Computed values

PtF4 in P2/c
functional: r2SCAN+rVV10
binding energy per atom relative to free atoms (SOC included): 3.24 eV per atom

CeNp<sub>3</sub>O<sub>8</sub> in Cmmm
functional: r²SCAN
m<sub>h</sub>* (∥ c): 4.7 mₑ
m<sub>h</sub>* (∥ a): 5.2 mₑ
hole effective mass along b: 6.4 mₑ

Ca<sub>6</sub>PuO<sub>8</sub> in Fm-3m
functional: r2SCAN+U
opposite-spin valence band edge below the VBM: 1.71 eV
width of the fully spin-polarized energy window above the CBM: 0.95 eV

Au<sub>6</sub>Ga<sub>2</sub>Ge in C2/m
functional: r²SCAN
DOS(E<sub>F</sub>): 0.30 per eV per atom

BaCrF<sub>4</sub> in C2/m
functional: r2SCAN+U
elastic stiffness C11: 57.7 GPa
elastic stiffness C12: 24.9 GPa
elastic stiffness C13: 40.9 GPa
elastic stiffness C22: 57.4 GPa
elastic stiffness C23: 27.1 GPa
elastic stiffness C33: 76.6 GPa

Pm<sub>6</sub>IrO<sub>12</sub> in R-3
functional: HSE06
remark: 4f levels left out
calculated E<sub>g</sub> (direct): 2.15 eV

CsCl-type TiCo
functional: r²SCAN
calculated energy gap: 0.0 eV
measured: band gap 0 eV (a metal, no gap)

Sr<sub>2</sub>Pd<sub>5</sub>Pt<sub>5</sub> in Pmmm
functional: r²SCAN
calculated band gap with SOC: 0.00 eV